{"formula": "In2GaSe3", "case": "freestanding sheet, -1% uniaxial strain along the shortest lattice vector", "xc": "WC", "ionisation energy [eV]": 5.67}
{"formula": "GeSe", "case": "freestanding sheet", "xc": "DFT-PBE", "ionisation energy [eV]": 4.53}
{"formula": "HfSeTe", "case": "sheet, +4.8% biaxial strain in its plane", "xc": "DFT (LDA)", "remark": "doubtful", "ionisation energy [eV]": 5.18}
{"formula": "SnSSe", "case": "freestanding sheet", "xc": "HSE06@PBE", "remark": "doubtful", "ionisation energy [eV]": 6.88}